First-principles data

| formula | symmetry | theory | occupied Br 4p band center relative to the valence band maximum [eV] |
|---|---|---|---|
| KAg2NbBr8 | P-1 | r2SCAN+rVV10 | -2.72 |